Calculations on a slab model of the monoclinic ZrO2 (011) surface (P21/c, free-standing, 16 cation layers) (bare surfaces) with r2SCAN+rVV10 (remark: not checked against measurements) yield a mean nearest-neighbor cation–anion distance in cation layer 1 from the surface (two-face average) of 2.078 angstrom, a mean nearest-neighbor cation–anion distance in cation layer 2 from the surface (two-face average) of 2.138 angstrom, a mean nearest-neighbor cation–anion distance in cation layer 3 from the surface (two-face average) of 2.141 angstrom, a mean nearest-neighbor cation–anion distance in cation layer 4 from the surface (two-face average) of 2.145 angstrom, a mean nearest-neighbor cation–anion distance in cation layer 5 from the surface (two-face average) of 2.143 angstrom and a mean nearest-neighbor cation–anion distance in cation layer 6 from the surface (two-face average) of 2.143 angstrom.

Calculations on a Pca2_1 HfO2 (011) slab in vacuum (4 cation layers) (polar axis ∥ c, 1×2 cell (74 Å²), 1 O²⁻ per cell adsorbed on the (+) face and as many removed from the (−) face, signs from as-cut P) with r2SCAN+rVV10 (remark: not checked against measurements; the film left that phase as it relaxed, and what it became depends on the search) yield a mean metal–ligand bond distance ⟨d⟩ in metal layer 1 numbered from the positive polar face of 2.080 angstrom, a mean metal–ligand bond distance ⟨d⟩ in metal layer 2 numbered from the positive polar face of 2.111 angstrom, a mean metal–ligand bond distance ⟨d⟩ in metal layer 3 numbered from the positive polar face of 2.104 angstrom and a mean metal–ligand bond distance ⟨d⟩ in metal layer 4 numbered from the positive polar face of 2.057 angstrom.

With r2SCAN+rVV10, we obtain for a free-standing (001) film of 2 cation layers cut from non-polar orthorhombic (Pbcn) Hf0.5Zr0.5O2 (indexed on a 5.0 × 5.7 × 5.2 Å cell, Hf and Zr in alternate planes, bare) (remark: not checked against measurements; the film left that phase as it relaxed, and what it became depends on the search) a mean nearest-neighbor cation–anion distance in cation layer 1 from the surface (two-face average) of 2.042 angstrom.